Simulation summary

| compound | space group | method | surface energy σ [J/m²] |
|---|---|---|---|
| tetragonal Ba3Fe2TiO8(110) surface | P4/mmm, No. 123 | r²SCAN+U | 0.95 |
| orthorhombic Hf2Sn(010) surface | Pnma, No. 62 | r2SCAN | 1.65 |